DFT results

[r²SCAN+U] NiGeRuO5 in I4/mmm: theoretical density = 5.52 g/cc, E_hull (compound itself excluded from the hull) = 280 meV per atom
[PET-MAD, harmonic, on a structure that the potential relaxed and DFT didn't] CaZn2O3 in Cmc21: wavenumber of the lowest-lying q = 0 optical phonon computed with an ML potential (negative for an unstable mode) = 105 cm-1, MLIP highest zone-center phonon frequency without the non-analytical correction = 557 cm-1, phonon ω_min over cell-doubling q (ML potential, < 0 if imaginary) = 48 cm-1, largest imaginary phonon frequency from a machine-learning potential (given as negative, 0 if none) = 0 cm-1, highest phonon frequency from a machine-learned interatomic potential = 591 cm-1, average phonon frequency from a machine-learning interatomic potential = 308 cm-1
[DFT (r2SCAN)] Mn3RhSi in P213, element: N: mean binding energy of nitrogen atoms in the host's interstices = 1.26 eV, volume expansion upon N insertion = 3.1 %, incorporated N content x (atoms/f.u.) = 1, energy of the N-filled structure relative to competing phases = 58 meV per atom, abs(ΔV) per N atom added = 2.1 Å3
[PBEsol+DMFT at 600 K, paramagnetic] HfMoN in P4/nmm: mass renormalisation factor within DMFT = 1.06, Sommerfeld coefficient γ per formula unit from DMFT = 2.5 mJ/(mol K²), largest equal-time local moment ⟨m_z²⟩^(1/2) from dynamical mean-field theory (DMFT) = 1.72 μ_B, largest screened local moment along one axis from paramagnetic DMFT = 0.08 μ_B, PM-state E_gap (DMFT) = 0.0 eV
[r²SCAN+DMFT at 600 K with a fixed double counting, paramagnetic] Fe2Ti4N3 in P4/mmm, double counting: fixed, bands: r2scan, kelvin: 600: PM-state E_gap (DMFT) = 0.0 eV, mass renormalisation factor within DMFT = 1.18, Sommerfeld coefficient γ per formula unit from DMFT = 2.9 mJ/(mol K²), largest screened local moment along one axis from paramagnetic DMFT = 0.06 μ_B, largest equal-time local moment ⟨m_z²⟩^(1/2) from dynamical mean-field theory (DMFT) = 1.59 μ_B
[r²SCAN+U] CuF in Cmcm: total magnetic moment per atom = 0.00 Bohr magnetons per atom
[DFT (r2SCAN)] AgBS2 in I-42d: ΔH_f = -0.33 eV atom⁻¹
[DFT (r2SCAN)] MnS in Ibam: ΔH_f = -1.01 eV atom⁻¹; vs observed: MnS (Fm-3m): formation enthalpy = -207.1 kJ/mol (298 K, HF solution calorimetry)
[DFT (r2SCAN)] Mn2CuAl3 in P4/mmm: total magnetic moment per atom = 0.00 Bohr magnetons per atom
[DFT (r2SCAN)] ReMnC in P63mc: ΔH_f = 0.12 eV atom⁻¹
[DFT (r2SCAN)] Mn3CoPd2 in P4/mmm: maximum local magnetic moment = 4.10 μ_B, magnetization = 1.95 T, magnitude of the spin polarisation of the Fermi-level density of states = 27 %, ferromagnetic stabilization energy relative to the lowest competing magnetic order = 32 meV per magnetic atom
[DFT (r2SCAN)] Mn3Pd in Immm: bulk modulus B = 106 GPa